| formula | space group | system | method | remark | result |
|---|---|---|---|---|---|
| orthorhombic PtTiV₂ | Ama2, no. 40 | - | r2SCAN | - | universal anisotropic index 0.09 |
| orthorhombic O₄SrTlV | P2₁2₁2₁, no. 19 | - | r2SCAN | - | u_rms(Tl) along a at 298 K 0.125 Å; u_rms(Tl) along b at 298 K 0.107 Å; √⟨u_c²⟩ of Tl at 298 K 0.127 Å; u_rms(Sr) along a at 298 K 0.104 Å; u_rms(Sr) along b at 298 K 0.086 Å; √⟨u_c²⟩ of Sr at 298 K 0.094 Å |
| tetragonal Au₂F₈Sr | I422, no. 97 | - | r2SCAN | - | rms atomic displacement of strontium per Cartesian direction at 0 K 0.044 Å; rms atomic displacement of gold per Cartesian direction at 0 K 0.036 Å; rms atomic displacement of fluorine per Cartesian direction at 0 K 0.070 Å |
| YTi | Pbcm | - | r2SCAN | The state that began with all its spins parallel has lost its moments, and lies 41 meV per spin above this order in r2SCAN, which is far less than parallel spins do in the model. So its spins don't follow the model, and none of these values can be relied on | antiferromagnetic ordering temperature 368 K; molecular-field ordering temperature 549 K |
| non-crystalline Se-Te-As (28 at.% Te and 11 at.% As, balance Se) | - | - | r²SCAN+rVV10 | - | per-atom formation energy 0.056 eV atom⁻¹ |
| orthorhombic O₄PdSb | Cmmm, no. 65 | - | r2SCAN | - | antiferromagnetic ordering temperature 169 K |
| tetragonal BaTiO₃(210)/tetragonal AgAlTe₂(110) | - | - | r²SCAN+rVV10 | - | interface dipole Δ -1.38 eV |
| monoclinic AuSc₆Zn₃ | P2₁/m, no. 11 | 197Au Mössbauer spectrum | r2SCAN | - | Mössbauer quadrupole splitting of gold 2.32 mm/s; electric field gradient Vzz at Au 19.8 ×10²¹ V/m²; EFG asymmetry parameter η at the Au site 0.80 |